## MnSe (P6_3/mmc, no. 194), +3.6% biaxial (11-20) strain at constant perpendicular cell length
DFT (PBEsol) results
remark: not the ground state
DOS within ~0.2 eV of E_F: 0.637 states/eV per atom
Fermi-surface average of v_F: 4.033 10⁵ m/s
spin polarisation of the electronic states near the Fermi level: 4.98 %
largest single-site spin moment (m_max): 3.866 μ_B
strain energy: 12.83 meV per atom
mean in-plane stress σ_∥ (positive = tensile): 3.617 GPa

## MnP-type NiSi, -0.5% uniaxial deformation along [010]
LDA (VWN) results
DOS within ~0.2 eV of E_F: 0.257 states/eV per atom

## HfZrTiTe6 (P3m1), +1.5% biaxial strain in the (0001) plane
PBE+D3(BJ) results
DOS within ~0.2 eV of E_F: 0.379 states/eV per atom
strain energy: 3.199 meV per atom
mean in-plane stress σ_∥ (positive = tensile): 1.246 GPa

## Co2AgAu (P-6m2, no. 187), +2.25% uniaxial deformation along [1-100]
DFT (PBEsol) results
DOS within ~0.2 eV of E_F: 1.224 states/eV per atom
spin polarisation of the electronic states near the Fermi level: -74.85 %
largest single-site spin moment (m_max): 1.861 μ_B
strain energy: 3.222 meV per atom
stress along the uniaxial loading direction (positive for tension): 3.308 GPa

## NiCu7 (Fm-3m), -1% biaxial strain in the (001) plane
DFT (PBEsol) results
DOS within ~0.2 eV of E_F: 0.322 states/eV per atom
strain energy: 1.226 meV per atom
mean in-plane stress σ_∥ (positive = tensile): -1.708 GPa

## TiTaSi2 (R-3m, no. 166), +2% equibiaxial strain in (0001)
WC results
DOS within ~0.2 eV of E_F: 0.613 states/eV per atom
Fermi-surface average of v_F: 4.066 10⁵ m/s

## Ag3In3Sn2 (Pmm2, no. 25), P = 1 GPa
TPSS results
DOS within ~0.2 eV of E_F: 0.364 states/eV per atom

## rocksalt SnAs, +3.6% shear deformation between [110] and [001]
r2SCAN meta-GGA results
DOS within ~0.2 eV of E_F: 0.317 states/eV per atom
Fermi-surface average of v_F: 14.70 10⁵ m/s

## ordered TiS0.5Se1.5, 2D sheet, uniaxially strained in-plane by -0.75%, normal to a shortest lattice vector
DFT (PBEsol) results
remark: doubtful
DOS within ~0.2 eV of E_F: 0.255 states/eV per atom

## ZrCrN2 (P-3m1, no. 164)
DFT (PBEsol) results
remark: not the ground state
DOS within ~0.2 eV of E_F: 0.367 states/eV per atom
Fermi-surface average of v_F: 2.977 10⁵ m/s
spin polarisation of the electronic states near the Fermi level: 46.06 %
largest single-site spin moment (m_max): 2.249 μ_B

## Ta2Nb2CN3 (I4/mmm, no. 139), +3% equibiaxial strain in (001)
DFT-LDA results
DOS within ~0.2 eV of E_F: 0.497 states/eV per atom

## HgGaSSe, sheet
DFT (PBE) results
DOS within ~0.2 eV of E_F: 0.379 states/eV per atom